First-principles data

1. bare Pt(111) slab, one impact of a neutral 4 eV Xe atom, incidence angle 45° from the surface normal, impact parameters 0.97 and 1.34 Å to two top-layer Pt atoms, slab at 0 K, depth measured from the topmost host atom, positive inward: r2SCAN molecular dynamics (remark: one trajectory, not a mean) depth of the projectile (at 1.3 fs) -4.28 Å, depth of the projectile (at 27.2 fs) -3.83 Å, depth of the projectile (at 53.6 fs) -3.36 Å, depth of the projectile (at 80.1 fs) -2.90 Å, depth of the projectile (at 107.2 fs) -2.45 Å, depth of the projectile (at 136.8 fs) -2.09 Å
2. clean monoclinic HfO2(-111) surface, one impact of a neutral 50 eV Ar atom, projectile launched perpendicular to the surface, aimed to miss oxygen 1.0 Å deep by 0.83 Å and hafnium 1.5 Å deep by 1.46 Å, 0 K substrate, depths taken from the highest host atom, negative above it: r2SCAN molecular dynamics (remark: one trajectory, not a mean) depth of the projectile (at 0.8 fs) -2.77 Å, depth of the projectile (at 5 fs) -2.12 Å, depth of the projectile (at 9.2 fs) -1.47 Å, depth of the projectile (at 13.4 fs) -0.82 Å, depth of the projectile (at 17.9 fs) -0.18 Å, depth of the projectile (at 23.4 fs) 0.44 Å